r2SCAN+D4 gives P₂Pr₃ (R3̄m, no. 166) (remark: 4f moments left out) a maximum local moment m_max of 0.24 μB, a spontaneous magnetization of 0.00 T, a magnitude of the spin polarisation of the Fermi-level density of states of 0.00 % and a ferromagnetic stabilization energy relative to the lowest competing magnetic order of -12 meV per magnetic atom.

r2SCAN+U gives FeMg₆O₈ (Fm3̄m, no. 225) a maximum local moment m_max of 1.89 μB, a spontaneous magnetization of 0.00 T and a ferromagnetic stabilization energy relative to the lowest competing magnetic order of -1.2 meV per magnetic atom.

r2SCAN predicts that WMn3B4 (Pm) has a maximum local moment m_max of 2.54 μB, a spontaneous magnetization of 1.15 T, a magnitude of the spin polarisation of the Fermi-level density of states of 9 % and a ferromagnetic stabilization energy relative to the lowest competing magnetic order of 75 meV per magnetic atom.

r2SCAN+U predicts that B₁₆Ni₈O₄₈SiSn₇ (R3̄, no. 148) (remark: the magnetic order is undecided) has a maximum local moment m_max of 1.74 μB, a spontaneous magnetization of 0.00 T and a ferromagnetic stabilization energy relative to the lowest competing magnetic order of 0.0 meV per magnetic atom.

r2SCAN gives AlFeU (Amm2, no. 38) (remark: the magnetic order is undecided) a maximum local moment m_max of 2.12 μB, a spontaneous magnetization of 0.22 T and a magnitude of the spin polarisation of the Fermi-level density of states of 43 %.

r2SCAN predicts that FePrSi₂ (Cmcm, no. 63) (remark: 4f moments left out) has a maximum local moment m_max of 2.25 μB, a spontaneous magnetization of 0.00 T, a magnitude of the spin polarisation of the Fermi-level density of states of 0.00 % and a ferromagnetic stabilization energy relative to the lowest competing magnetic order of -9 meV per magnetic atom.

r2SCAN gives YFe6Al6 (Immm) (remark: the magnetic order is undecided) a maximum local moment m_max of 2.38 μB, a spontaneous magnetization of 0.78 T, a magnitude of the spin polarisation of the Fermi-level density of states of 5 % and a ferromagnetic stabilization energy relative to the lowest competing magnetic order of 4 meV per magnetic atom.

r2SCAN predicts that BiLaY (P4/nmm, no. 129) has a maximum local moment m_max of 0.19 μB, a spontaneous magnetization of 0.02 T and a magnitude of the spin polarisation of the Fermi-level density of states of 42 %.

HSE06 predicts that Eu₄H₉ (I4/mmm, no. 139) (remark: the magnetic order is undecided) has a maximum local moment m_max of 6.71 μB, a spontaneous magnetization of 1.78 T and a ferromagnetic stabilization energy relative to the lowest competing magnetic order of 8 meV per magnetic atom.

r2SCAN+U predicts that BaF₂MnO₄P (P2₁/c, no. 14) has a maximum local moment m_max of 3.33 μB, a spontaneous magnetization of 0.00 T and a ferromagnetic stabilization energy relative to the lowest competing magnetic order of -5 meV per magnetic atom.

HSE06 gives CoO₄Te (P2₁/c, no. 14) a maximum local moment m_max of 2.63 μB, a spontaneous magnetization of 0.00 T and a ferromagnetic stabilization energy relative to the lowest competing magnetic order of -10 meV per magnetic atom.

r2SCAN predicts that AlDy₂Ga₂ (C2/m, no. 12) (remark: 4f moments left out) has a maximum local moment m_max of 0.12 μB, a spontaneous magnetization of 0.07 T and a magnitude of the spin polarisation of the Fermi-level density of states of 21 %.